Calculated properties

rVV10 run on Hf₃Te₂ in I4/mmm, No. 139, +4.5% strain applied along the [100] axis finished: volume = 26.0 Å³ per atom